Simulation summary

Q: What does PBEsol on HSE06 geometries give for the Ga_{Al}-Mg_{Al} associate in theta-aluminum oxide [C2/m] (charge 0, spin 1/2, on the Al site with 4 O at a mean 1.77 Å and the Al site with 6 O at a mean 1.93 Å, about C1 symmetry, nucleus: Al with 4 O at 1.73 to 1.82 Å, 1.82 Å from the atom with the most spin) (remark: HSE06, which gave the structure, may spread the hole too far)?
A: The ²⁷Al C_Q is 7.93 MHz and the N↑ − N↓ in the atom's Voronoi cell is -0.002 electrons.